Computed values

Crystal; Space group; System; Functional; Result
La2Au4Ga3Al; C222; Ag substituting for Au (site 2 of 3), 1 in 12; PBEsol; energy of substitution 0.56 eV
Ni3Cu (1 1 0) surface; P4/mmm, #123; 3.5 Å slab; HSE06; calculated band gap 0.00 eV
YSc2S3 (10-10) surface; P-3m1, #164; 12.9 Å slab; r²SCAN; work function φ 3.69 eV
TaNbO5; Cm; -; RS-DDH; calculated band gap 5.14 eV